Simulation summary

- V atom occupying an Ni site in amorphous Ni50Ta50, avg. over sites: RPBE on r2SCAN geometries (remark: not checked against measurements; a learned potential made the glass; only 1 site gave a value; sites were chosen for an easy hop of the host's atom) barrier to hop into a neighbouring Ni vacancy 2.00 eV